{"formula": "AlH(CH3)2 adsorbed on Al/Ir-terminated IrAl(110) precovered with 2.9 PF3 per nm²", "case": "1.02 nm² cell", "xc": "rev-vdW-DF2", "remark": "a bond is so stretched that an adsorbate may be little more than its pieces", "shortest bond from adsorbate Al to surface Ir [Å]": 2.52, "shortest bond from adsorbate Al to surface Al [Å]": 3.04, "shortest bond from adsorbate H to surface Ir [Å]": 1.64, "Al-C bond length within the adsorbate [Å]": 1.97}
{"formula": "interstitial Zn near a-SiO2 on a-InGaZnO4, model 2", "case": "3.9 Å into the amorphous SiO2 from interface 2, bonded to 3 O at charge +2, unbonded at charge 0, Fermi level at the VBM of amorphous InGaZnO4, against hcp Zn", "xc": "hybrid DFT (HSE06)", "remark": "one site in one model; a hybrid's energy for a metal is a doubtful reference; not checked against measurements", "formation energy (charge +1) [eV]": -1.79, "formation energy (charge 0) [eV]": 1.65}
{"formula": "gaseous NH2OH", "case": "name: hydroxylamine", "xc": "binary-encounter-Bethe (BEB) theory on G0W0 levels//ωB97X-D3(BJ)", "remark": "not checked against measurements", "total electron-impact ionization cross section at 12 eV [Å²]": 0.112, "total electron-impact ionization cross section at 15 eV [Å²]": 0.532, "total electron-impact ionization cross section at 20 eV [Å²]": 1.38, "total electron-impact ionization cross section at 30 eV [Å²]": 2.86, "total electron-impact ionization cross section at 50 eV [Å²]": 4.31, "total electron-impact ionization cross section at 70 eV [Å²]": 4.77}
{"formula": "dimer-reconstructed Si0.5Ge0.5(100) bearing OH on Si and H on Ge in all dimers, in an alternating left-right pattern along the row", "case": "C atom (in C8H26N4Sn; bonded to 3 H and N; one of 8 alike) of reacted Sn(NMe2)4 (turned into C8H26N4Sn (with H2 from the slab, on Ge)), at a coverage of 0.82/nm²", "xc": "r2SCAN ΔSCF on r2SCAN+rVV10 geometries", "remark": "not checked against measurements; one random arrangement of the alloy; other products may be lower", "core-level C 1s binding-energy shift (relative to C bonded to 3 H and N in gaseous Sn(NMe2)4) [eV]": -0.86, "initial-state part of the C 1s shift (relative to C bonded to 3 H and N in gaseous Sn(NMe2)4) [eV]": 0.62, "final-state (screening) part of the C 1s shift (relative to C bonded to 3 H and N in gaseous Sn(NMe2)4) [eV]": -1.48}
{"formula": "Si(111), with one Cl on each top Si atom, then modified (Cl replaced by F: 2.6 per nm²)", "case": "recoil ejection of F from the surface, kick along the outward normal to the F atom, which has 1 F-Si bond to the surface and lies 0.45 Å below the highest atom, 1.15 nm² cell at 0 K", "xc": "DFT (r2SCAN)", "remark": "this method missed its lab check on differences between elements' cohesive energies", "frozen-atom removal energy (to take neutral F far away with every atom frozen) [eV]": 5.73}
{"formula": "4H-SiC with a nitrided SiO2 dielectric on its polar faces", "case": "Si atom (bonded to 4 O at 1.61 to 1.75 Å; 2.5 Å from the defect's centre; 4.6 Å into the amorphous SiO2 from the interface at the Si face (0001) of 4H-SiC) at an O vacancy (charge +1; spin moment 1 μB; 5.4 Å into the amorphous SiO2 from the interface at the C face (000-1) of 4H-SiC) in a stack", "xc": "r2SCAN ΔSCF on HSE06 geometries", "remark": "atoms' shifts narrowly missed their lab check; one small model of the interface; the mean of any spin-split line; the carrier is trapped on other atoms nearby; the frozen core made Si's shifts 12% too large in test molecules; not converged with the cell's size", "core-level Si 2p binding-energy shift (relative to the same atom without the defect) [eV]": 1.34}
{"formula": "monoclinic zirconia", "case": "Rh_Zr, charge +2, spin 3/2, about C1 symmetry, nucleus: Zr with 7 O at 2.03 to 2.29 Å, 3.8 Å from the atom with the most spin", "xc": "hybrid DFT (HSE06)", "remark": "not checked against measurements; a lower, rearranged state exists", "quadrupole coupling eQVzz/h of ⁹¹Zr [MHz]": -43.4, "field-gradient asymmetry η": 0.08}
{"formula": "TaSi2", "sg": "P6222", "case": "Sn migration by the interstitial mechanism", "xc": "DFT (r2SCAN)", "magnetic moment of Sn (in the lowest state) [μB]": 0, "relaxation volume (in the lowest state) [Å³]": 27.0, "shortest Sn-Si distance (in the lowest state) [Å]": 2.66, "shortest Sn-Ta distance (in the lowest state) [Å]": 2.71}